* wurtzite ZnSe, +1% biaxial strain parallel to (0001): DFT (PBE) calculated E_gap 1.19 eV; vs experiment: unstrained ZnSe (wurtzite, P63mc): band gap = 2.8 eV (0 K, direct)